We ran HSEsol on substitutional O on the N site (O(N)) in tetragonal BaPdN in No. 131 (1 in 8) and found that its D(E) averaged from about 0.4 eV below to about 0.4 eV above EF is 0.364 states/eV per atom.
When neutral antisite In on the Al sublattice (In(Al)) (site 1 of 2) in orthorhombic ordered Sc0.4In0.2Al0.4N in No. 44 (50-atom cell) is calculated with HSE06, the average nearest-neighbor outward relaxation at the defect site is 0.124 angstrom and the maximum host-atom displacement is 0.139 angstrom.
We ran DD-r²SCANH on neutral antisite In on the P sublattice (In(P)) (site 1 of 4) in monoclinic ordered In0.25Al0.75P in No. 6 (32-atom cell) and found that its calculated energy of the lowest unoccupied state relative to the highest occupied state is 0.867 eV, its net spin magnetisation per cell is 2 μ_B and its largest on-site spin moment is 0.253 μ_B.
We ran PET-MAD-S 1.6 (machine-learned potential) on substitutional S on the Se site (S(Se)) in rhombohedral Pd3Tl2Se2 in No. 166 (1 in 8) and found that its ΔE_sub is -0.10 eV.